We ran DFT (PBE) on MgCdZnO3 (P3m1) (+0.75% uniaxial strain along [1-100]) and found that its mean ε<sub>trans</sub> is -0.226 %.